a-Ge₀.₄Te₀.₂₁Se₀.₁₈S₀.₂₁ / r2SCAN with HSE06's shift (remark: a learned potential made the glass; this method failed a lab check: Tauc gap, between like materials) / theoretical optical gap E_opt from Tauc extrapolation 0.937 eV
amorphous Si34Ge8Se58 / r2SCAN with HSE06's shift (remark: a learned potential made the glass; this method failed a lab check: Tauc gap, between like materials) / theoretical optical gap E_opt from Tauc extrapolation 2.130 eV